Computed values

1. monoclinic Pb3CuSe2Te2 in No. 6: DFT (PBEsol) heat of formation -0.24 eV per atom
2. TiZrSnS6, two-dimensional crystal: r2SCAN meta-GGA VBM depth below vacuum 6.76 eV